First-principles data

We ran LDA on ZnScMg2 (space group No. 139) (remark: doubtful: it includes the strain energy of another functional's geometry) and found that its energy of formation is -0.18 eV/atom.